Simulation summary

crystal & space group & case & method & remark & result \\
\hline
BiRuTe & P21/c & at 300 K & DFT-r2SCAN & - & 100 × F$_{cubic}$/F$_{harmonic}$ at classical thermal displacements 14; four-phonon percentage of the total scattering rate of heat-carrying phonons 2; coherences' conductivity κ$_{C}$ as a percentage of total lattice thermal conductivity 1 \\
Sr2ZnBiP & P21/m & electrons & r2SCAN + spin-orbit coupling & The undoped crystal's own electrons and holes change the coefficient by 10 μV/K or more up to 10¹⁹ per cm³ at 600 K and up to 10¹⁹ at 900 K, and the second set's often at heavier doping and lower temperature too. Those values, of which some even have their sign reversed, hang on the gap, and on giving electrons and holes the same relaxation time. r2SCAN usually makes a gap too narrow. HSE06 gives these bands a gap of 0.68 eV & S (600 K, doping 1e+18 cm⁻³) -119 μV K⁻¹; S (600 K, doping 1e+19 cm⁻³) -446 μV K⁻¹; S (600 K, doping 1e+20 cm⁻³) -266 μV K⁻¹; S (600 K, doping 1e+21 cm⁻³) -101 μV K⁻¹ \\
MgGaRhO$_{4}$ & Imma & 300 K & DFT-r2SCAN & - & phonon thermal conductivity (κ$_{ph}$) 52 W m⁻¹ K⁻¹; κ$_{lat}$ without phonon-isotope scattering 53 W m⁻¹ K⁻¹; lattice thermal conductivity κ$_{L}$ for 100 nm grains 20 W m⁻¹ K⁻¹; thermal diffusivity α (lattice only) 18 mm²/s; isochoric volumetric heat capacity 2.87 MJ/(m³ K); anharmonic linewidth/frequency (heat-capacity-weighted, %) 0.51 \\
ULi2Br6 & #163 & - & r2SCAN+rVV10 and PBEsol+U & - & wavenumber ν̃ of the most intense IR line 176 1/cm; intensity of the strongest infrared line 901 km/mol; total infrared intensity 1710 km/mol; wavenumber of the highest-lying longitudinal polar phonon 277 1/cm \\
TbBi$_{2}$O$_{4}$Cl & P4/mmm & - & DFT-HSE06 & - & high-frequency dielectric constant 4.86; refractive index 2.21; birefringence 0.146; R (below E$_{g}$) 0.141; α$_{e}$ 18.1 Å³ per formula unit \\
Sr3AlO4F & I4/mcm & - & DFT-r2SCAN & - & hole Fröhlich mass 2.3 mₑ; electron Fröhlich mass 0.42 mₑ \\
cadmium phosphorus triselenide & R$\bar{3}$ & - & r2SCAN+rVV10 & - & mean onsite force constant of the cadmium atoms 60 N/m; mean onsite force constant of the phosphorus atoms 287 N/m; mean onsite force constant of the selenium atoms 121 N/m \\
Dy3CuGeS7 & P63 & - & DFT-HSE06 & - & high-frequency dielectric constant 6.70; refractive index 2.59; birefringence 0.030; R (below E$_{g}$) 0.196; α$_{e}$ 38.1 Å³ per formula unit \\
FeBAs$_{2}$O$_{6}$ & C2/c & - & r2SCAN+U+rVV10 & without LO-TO splitting & highest-frequency Γ mode without LO–TO splitting 975 1/cm \\
copper metagermanate & P2$_{1}$/c & 600 K & DFT-r2SCAN & - & phonon thermal conductivity (κ$_{ph}$) 5.8 W m⁻¹ K⁻¹; κ$_{lat}$ without phonon-isotope scattering 5.9 W m⁻¹ K⁻¹; lattice thermal conductivity κ$_{L}$ for 100 nm grains 4.6 W m⁻¹ K⁻¹; thermal diffusivity α (lattice only) 1.6 mm²/s; isochoric volumetric heat capacity 3.71 MJ/(m³ K); anharmonic linewidth/frequency (heat-capacity-weighted, %) 2.6 \\
Mg$_{14}$CoMnO$_{16}$ & P4/mmm & - & r2SCAN+U & without LO-TO splitting & highest-frequency Γ mode without LO–TO splitting 630 1/cm \\
β-K2SO4-type dibarium silicate & - & - & DFT-r2SCAN & - & electron Fröhlich coupling constant 3.66; electron-polaron binding energy E$_{b}$ 170 meV; electron polaron mass 1.7 mₑ; hole Fröhlich coupling constant 10.1; average longitudinal optical (LO) phonon energy 44 meV \\